DFT results

Compound, Symmetry, Theory, Remark, ΔEf [eV per atom]
ScAsRu2O6, C2/m, DFT (LDA), doubtful: it includes the strain energy of another functional's geometry, -1.41